Calculated properties

crystal; case; theory; remark; result
rocksalt MgO with 4 Mg replaced by Be in a supercell of 16 formula units; one SQS realization, (001) film biaxially strained by +1%, symmetry P1; r2SCAN+rVV10; not checked against measurements; "effective CN of Mg atoms 5.8; maximum deviation of magnesium from its ideal crystallographic position 0.26 Å; maximum deviation of oxygen from its ideal crystallographic position 0.31 Å"
t-phase Hf0.5Zr0.5O2 (space group P42/nmc) with 3.12 cation% Mg and 3.12 cation% W; zero stress, one Hf15Zr15MgWO64 special quasirandom structure (SQS); r2SCAN+rVV10; -; "average effective coordination number of Mg 5.9; average first-shell bond length of Mg 2.134 Å; average effective coordination number of Hf 6.5; average first-shell bond length of Hf 2.132 Å; average effective coordination number of Zr 6.6; average first-shell bond length of Zr 2.147 Å"
tetragonal (P42/nmc) ZrO2:Mg with Mg at a cation-site fraction of 3.12% and compensating V_O at an O-site fraction of 1.56%; zero stress, one Zr31MgO63 special quasirandom structure (SQS); r2SCAN+rVV10; -; "average effective coordination number of Mg 4.9; average first-shell bond length of Mg 2.092 Å; average effective coordination number of Zr 6.7; average first-shell bond length of Zr 2.155 Å; average effective coordination number of O 3.4; average first-shell bond length of O 2.154 Å"
P21/c ZrO2 with 3.12% of the cations replaced by Mg, charge-balanced by O vacancies at 1.56% site concentration; εxx = εyy = +2% referred to the polar phase's (111) plane, this phase's own lowest-energy orientation, one SQS realization, Zr31MgO63; r2SCAN+rVV10; -; "average effective coordination number of Mg 5.5; average first-shell bond length of Mg 2.108 Å; average effective coordination number of Zr 6.6; average first-shell bond length of Zr 2.136 Å; average effective coordination number of O 3.4; average first-shell bond length of O 2.133 Å"
P21/c HfO2 with 3.12% of the cations replaced by Mg, charge-balanced by O vacancies at 1.56% site concentration; εxx = εyy = -2% referred to the polar phase's (001) plane, this phase's own lowest-energy orientation, one SQS realization, Hf31MgO63; r2SCAN+rVV10; -; "average effective coordination number of Mg 5.8; average first-shell bond length of Mg 2.095 Å; average effective coordination number of Hf 6.6; average first-shell bond length of Hf 2.104 Å; average effective coordination number of O 3.4; average first-shell bond length of O 2.104 Å"
anatase-phase TiO2 with 2 Mg substituted for Ti and 2 O atoms removed in a cell of 8 formula units; lowest in energy of the arrangements tried, cell shape and volume relaxed, space group P21; r2SCAN+rVV10; "not checked against measurements; the anatase cell is probably only metastable; the anatase cell is partly reconstructed"; "effective CN of Mg atoms 5.4; maximum deviation of magnesium from its ideal crystallographic position 1.22 Å; maximum deviation of oxygen from its ideal crystallographic position 1.39 Å"
anatase-type TiO2 with Ti-site co-doping by 4 Mg and 8 Ta per 12 formula units; lowest-energy configuration found, relaxed to zero stress, space group P-1; r2SCAN+rVV10; not checked against measurements; "effective CN of Mg atoms 5.8; maximum deviation of magnesium from its ideal crystallographic position 0.07 Å; maximum deviation of oxygen from its ideal crystallographic position 0.13 Å"
orthorhombic antipolar HfO2 (space group No. 61, Pbca) containing magnesium on 6.25% of its cation sites and charge-balancing oxygen vacancies on 3.12% of its O sites; zero stress, one Hf30Mg2O62 special quasirandom structure (SQS); r2SCAN+rVV10; -; "average effective coordination number of Mg 5.4; average first-shell bond length of Mg 2.103 Å; average effective coordination number of Hf 6.6; average first-shell bond length of Hf 2.124 Å; average effective coordination number of O 3.4; average first-shell bond length of O 2.122 Å"
antipolar orthorhombic (Pbca) Hf0.5Zr0.5O2 with Mg on 3.12% of the cation sites and compensating vacancies on 1.56% of the O sites; clamped to the polar phase's (001) plane at -2% biaxial strain, in its own lowest orientation, one quasi-random Zr16Hf15MgO63 cell; r2SCAN+rVV10; -; "average effective coordination number of Mg 5.8; average first-shell bond length of Mg 2.129 Å; average effective coordination number of Hf 6.7; average first-shell bond length of Hf 2.126 Å; average effective coordination number of Zr 6.7; average first-shell bond length of Zr 2.147 Å"
cation-substituted wurtzite AlN with 12.5 Mg and 12.5 Zr atoms per 100 cation sites and the dopants filling neighboring c-plane layers one at a time; σ = 0, Al36Mg6Zr6N48 supercell; r2SCAN+rVV10; -; "average effective coordination number of Mg 3.9; average first-shell bond length of Mg 2.015 Å; average effective coordination number of Al 4.0; average first-shell bond length of Al 1.911 Å; average effective coordination number of Zr 3.8; average first-shell bond length of Zr 2.023 Å"
Pca2₁ ZrO2 with 6.25% Mg on cation sites, compensated by vacancies on 3.12% of O sites; (001) film, equibiaxial strain 0%, one SQS realization, cell contents Zr30Mg2O62; r2SCAN+rVV10; the polar phase is strongly distorted; "average effective coordination number of Mg 5.4; average first-shell bond length of Mg 2.084 Å; average effective coordination number of Zr 6.5; average first-shell bond length of Zr 2.140 Å; average effective coordination number of O 3.4; average first-shell bond length of O 2.139 Å"
Al0.67Sc0.33N:Mg,Hf (8.33 and 8.33 cat%, respectively), layered hexagonal structure with the layers fixed flat; zero stress, one Al24Sc16Hf4Mg4N48 special quasirandom structure (SQS); r2SCAN+rVV10; -; "average effective coordination number of Mg 4.8; average first-shell bond length of Mg 2.131 Å; average effective coordination number of N 4.5; average first-shell bond length of N 2.043 Å"